DFT results

Na occupying an interstitial site at a (3,1)-type single Shockley fault lying in the (0001) plane of silicon carbide (SiC) in P6_3mc (4H polytype, Zhdanov stacking sequence running towards the silicon face, in the +1 charge state) was studied in r2SCAN (VASP), where its Bader atomic charge of Na, minimum-energy site close to the fault's middle equals 0.7 e and its d_min(Na-C) at the lowest-energy site near mid-fault equals 2.087 Å.

Na migration by the interstitial mechanism in Pd2Si in P-62m was studied in r²SCAN, where its net Bader charge of the Na atom in the transition state equals 0.77 e, its m_Na at the TS equals 0 μB, its relaxation volume at the saddle point equals 30.4 Å3, its nearest sodium-palladium distance at the transition state equals 2.44 Å and its nearest sodium-silicon distance at the transition state equals 2.61 Å.

A Cl dopant on a S site next to a Na dopant on a Zn site in zinc-blende ZnS in F-43m (charge 0, atom: Na with 1 Cl at 2.55 Å and 3 S at 2.56 Å, part of the defect) was studied in r²SCAN, where its net Bader charge on Na in the ground state equals 0.83 e.